## C interstitial in a TiN(001)/amorphous HfO₂/TiN(001) stack containing 5.2 additional O per nm², site: outer electrode plane at interface 1, sheet concentration: 8.6×10¹³/cm²
PBEsol results
remark: one site in one model; includes another atom's leaving its site; includes a wider rearrangement of the stack; not checked against measurements
formation energy at the electrode's Fermi level (against graphite): 2.14 eV

## O-substituted N site in an a-Al₂O₃ layer stack contacted by TiN(001) electrodes, at a depth of 4.2 Å into the electrode from interface 1, bonded to 6 Ti, 8.6×10¹³ cm⁻²
r2SCAN results
remark: one site in one model; not checked against measurements
formation energy at the electrode's Fermi level (against O2 molecules and N2 molecules): -1.67 eV

## C substituting for O in a TiN(001)/monoclinic ZrO₂(010)/TiN(001) stack carrying 5.5 extra O atoms per nm², distance to the outermost electrode plane 10.0 Å, interface 1, in ZrO₂ (monoclinic), coordination 3 Zr, sheet density 9.2×10¹³ cm⁻²
HSE06 results
remark: one site in one model; a lone defect's would differ; not checked against measurements
formation energy at the electrode's Fermi level (against graphite and O2 molecules): 8.79 eV

## Cl interstitial in an Mo(110)/amorphous Al₂O₃/Mo(110) stack, d = 2.6 Å from the electrode's outermost plane, interface 1, 8.9×10¹³ cm^-2
LAK results
remark: one site in one model; not checked against measurements
formation energy at the electrode's Fermi level (against Cl2 molecules): -1.57 eV